DFT results

## MoIr₅ in C2/m, (0 1 0) surface, 7.7 Å thin film
r²SCAN+D3(BJ)-ATM results
E_vac − EF: 5.2 eV